Simulation summary

hexagonal La2O3 in P-3m1, F on O's site next to Zr on La's site, charge +2, on the O site with 6 La at 2.73 Å, atom: O with 1 Zr at 2.17 Å, 4 La at 2.70 to 2.88 Å and 2 O at 2.76 to 2.80 Å, 2.2 Å from the defect / r2SCAN / Bader charge of O (ground state) -1.42 e / change in the Bader charge of O (from the perfect crystal) 0.02 e
monoclinic O₂Zr, Al-on-Zr substitution paired with a Sr-on-Zr substitution, charge state -3 / r2SCAN / Bader charge of O (one atom 3.1 Å from the defect's centre) -1.42 e / Bader charge of O (one atom 3.2 Å from the defect's centre) -1.35 e / Bader charge of O (mean over 2 atoms 3.3 Å from the defect's centre) -1.29 e / Bader charge of O (one atom 3.4 Å from the defect's centre) -1.43 e / Bader charge of O (one atom 3.5 Å from the defect's centre) -1.30 e / Bader charge of O (one atom 3.8 Å from the defect's centre) -1.42 e